| Compound | Method | Volume [A^3/atom] |
|---|---|---|
| cubic perovskite cesium trifluorozincate | DFT (LDA) | 14.1 |